| crystal | system | functional | remark | infrared intensity (per cell, field normal to the surface) [km/mol] |
|---|---|---|---|---|
| Si(100)-(2×1), with one H on each dimer atom | band of the bend of SiH bonded to three Si (4 modes per cell) at the reacting site before the step Si-H* + HfCp(NMe2)3 → Si-Hf(C5H5)(NMe2)2* + HNMe2, 1.2 nm² cell | PBEsol | not checked against measurements | 0.3 |
| amorphous SiO2 with 4.1 OH/nm² | band of the bend of CH bonded to two C (the 5th highest in wavenumber of 6 such; one mode per cell) at the reacting site after the step O-H* + SiPh(OMe)3 → O-SiPh(OMe)2* + MeOH, 1.5 nm² cell | PBEsol | not checked against measurements; one small patch, and a learned potential made the glass; the product may have lower forms | 0.1 |